{"compound": "H_i near the Al₂O₃/Al₀.₂₅Ga₀.₇₅N(0001) interface", "system": "interface 1: amorphous Al₂O₃ on the (0001) Ga-terminated face of Al₀.₂₅Ga₀.₇₅N, site 3.8 Å into the Al₂O₃, bonded to 1 O at q = +1, to 2 Al at q = -1", "method": "hybrid DFT (HSE06)", "remark": "one site in one model; its depth differs with its charge; this method missed its lab check", "trap energy ET − EV for the +1/-1 transition, with respect to the Al₀.₂₅Ga₀.₇₅N valence band [eV]": 3.02, "EC − Et (+1/-1, Al₀.₂₅Ga₀.₇₅N) [eV]": 0.69, "Fermi level above the amorphous Al₂O₃ VBM at which charge states +1 and -1 have equal formation energy [eV]": 3.55, "EC − Et (+1/-1, a-Al₂O₃) [eV]": 1.89}
{"compound": "SiO2", "space_group": "P3121", "system": "α-quartz structure, in compression along [10-10], other stresses relaxed", "method": "DFT (r2SCAN)", "strain energy at 0.8% compressive strain [meV per atom]": 0.2, "strain energy at 2% compressive strain [meV per atom]": 1.3, "strain energy at 4% compressive strain [meV per atom]": 5.3, "strain energy at 6% compressive strain [meV per atom]": 12.2, "strain energy at 8% compressive strain [meV per atom]": 22.4, "strain energy at 10% compressive strain [meV per atom]": 36.2}
{"compound": "gas-phase reaction In(dmp) → In + dmp", "system": "dmp: 3-dimethylaminopropyl", "method": "a collision-limit estimate on PBE0-D3(BJ)", "remark": "not checked against measurements; spin-orbit coupling is treated only roughly", "upper limit of log10 k∞ (k∞ in s⁻¹) at 200 °C": -8.3, "upper limit of log10 k∞ (k∞ in s⁻¹) at 300 °C": -3.9, "upper limit of log10 k∞ (k∞ in s⁻¹) at 400 °C": -0.7}
{"compound": "adlayer of CH₃C on the Si termination of TaSi₂(101̄2)", "system": "1.53 nm² of surface per periodic cell", "method": "rev-vdW-DF2", "φ (coverage 0.7 nm⁻²) [eV]": 4.81, "q_Bader per adsorbate (average, 0.7 nm⁻²) [e]": -1.65, "φ (coverage 2.6 nm⁻²) [eV]": 4.50, "q_Bader per adsorbate (average, 2.6 nm⁻²) [e]": -1.53, "φ (coverage 3.9 nm⁻²) [eV]": 4.28, "q_Bader per adsorbate (average, 3.9 nm⁻²) [e]": -1.55}
{"compound": "NbCl5 adsorbed on bare NiAl(110)", "system": "coverage 1.08 per nm², intact", "method": "r²SCAN+rVV10", "remark": "this method missed its lab check", "adsorption energy (negative if bound) [eV]": -2.26}
{"compound": "surface reaction SiH₃OC(CH₃)(CHC(CH₃)(O))_ads → acac_ads + SiH₃_ads on Cu(111)", "system": "acac: acetylacetonate", "method": "optB88-vdW//rev-vdW-DF2", "remark": "the same calculation in rev-vdW-DF2 missed its lab check; a lower, chelated state may have been missed; it probably has a faster way to split", "forward barrier Ea,fwd, referenced to the adsorbed reactant [eV]": 0.54}
{"compound": "dissociative electron attachment to gas-phase RhBr₄ yielding RhBr₃⁻ + Br", "method": "PBE0-D3(BJ)//ωB97X-D3(BJ)", "remark": "not checked against measurements; a ground state's spin is unsure", "0 K thermochemical limit for the reaction [eV]": -2.29}
{"compound": "alpha-Al₂O₃", "system": "O self-interstitial (Oᵢ), μ_tot(q = -1) = 1 μB, μ_tot(q = -2) = 0 μB", "method": "HISS", "remark": "one charge is never the lowest (negative U); such values missed their lab check", "Franck–Condon relaxation energy in charge state -1 after a vertical transition from charge state -2 [eV]": 3.00, "Huang–Rhys factor for lattice relaxation after the charge-state change -2 → -1, evaluated in charge state -1": 61, "effective phonon energy ħΩ in charge state -1, along the -1/-2 configuration coordinate [meV]": 46, "Franck–Condon relaxation energy in charge state -2 after a vertical transition from charge state -1 [eV]": 3.21, "Huang–Rhys factor for lattice relaxation after the charge-state change -1 → -2, evaluated in charge state -2": 59, "effective phonon energy ħΩ in charge state -2, along the -1/-2 configuration coordinate [meV]": 51}